Simulation summary

[PBEsol] In₂Pb in C2/m: average of the 12 shortest interatomic distances from the Pb site = 3.399 Å
[MACE-MPA-0 (machine-learned potential)] Mg6Hf2ZrIn3 in C2/m (remark: without LO-TO splitting): highest optical phonon frequency at Γ = 249 1/cm
[HSE06] Ti₅In in P-62m: density of states N(E) averaged over approximately E_F ± 0.2 eV = 0.559 states/eV per atom, Hill-averaged shear modulus G_H = 67.01 GPa, Hill-averaged Young's modulus = 170.5 GPa, C11 = 213.8 GPa, C12 = 89.07 GPa, C13 = 68.08 GPa
[PBEsol] ScTiZr₆Cu₄ in I4mm, ε_biax = +2.4% in the (001) plane: density of states N(E) averaged over approximately E_F ± 0.4 eV = 0.795 states/eV per atom, E_strained − E_unstrained = 8.483 meV atom⁻¹, average of the two in-plane principal stresses (tension taken as positive) = 3.065 GPa
[LDA] Au₂PtIn in I4/mmm: volume per atom = 16.9 Å³/atom
[PBEsol] NaSbSSe in R3m: hole effective mass (harmonic mean over directions) = 0.702 m_e, Hill-averaged shear modulus G_H = 19.81 GPa, Hill-averaged Young's modulus = 51.36 GPa, C11 = 81.35 GPa, C12 = 28.43 GPa
[r²SCAN] ordered Hf₀.₅Zr₀.₅B₂ in Immm: density of states N(E) averaged over approximately E_F ± 0.2 eV = 0.099 states/eV per atom, direction-averaged Drude plasma frequency = 4.661 eV, direction-averaged resistivity scaling figure of merit (ρ_0λ) = 22.59 10⁻¹⁶ Ω m²
[PBEsol] elemental manganese in R-3m, biaxially strained by +2% in the (0001) plane, cell otherwise fixed: density of states N(E) averaged over approximately E_F ± 0.2 eV = 1.472 states/eV per atom, mean carrier speed at the Fermi energy = 2.765 10⁵ m/s, E_strained − E_unstrained = 18.16 meV atom⁻¹, average of the two in-plane principal stresses (tension taken as positive) = 13.31 GPa
[PET-OMat-S (machine-learned potential)] MgYAlSi₂ in P3m1: bulk elastic modulus = 64 GPa
[rVV10] TiSeTe in C2/m, at the lattice parameters of HfSeTe: density of states N(E) averaged over approximately E_F ± 0.2 eV = 0.424 states/eV per atom
[PET-OMat-S (machine-learned potential)] ZnIn₂SnP₄ in I-42m: heat of formation = -0.21 eV/atom
[PBEsol] ordered Sn₀.₅Ge₀.₂₅Si₀.₂₅ in P3m1: density of states N(E) averaged over approximately E_F ± 0.2 eV = 0.266 states/eV per atom, mean carrier speed at the Fermi energy = 4.561 10⁵ m/s
[PBEsol] Sc2O in P-3m1 (remark: without LO-TO splitting): highest optical phonon frequency at Γ = 423 1/cm
[PET-OMAD-S (machine-learned potential)] GeSiC2 in P-4m2, -1.2% biaxial strain in the (001) plane: E_strained − E_unstrained = 3.851 meV atom⁻¹, average of the two in-plane principal stresses (tension taken as positive) = -4.715 GPa
[PET-OMat-S (machine-learned potential)] Ta2V3Fe in R-3m: bulk elastic modulus = 203 GPa
[SevenNet-0 (machine-learned potential)] Co2FePd5 in I4/mmm: heat of formation = 0.00 eV/atom